Calculated properties

At the PET-MAD-S 1.6 (machine-learned potential) level, D022 niobium trialuminide (+1% uniaxial strain parallel to [110]) shows a frequency of the lowest Γ-point optical mode (negative values denote imaginary frequencies) of 184.6 cm⁻¹. According to DFT (PBE), CaSi2Ge2 [P-3m1] has a N(E) within ~0.2 eV of EF of 0.260 states/eV per atom.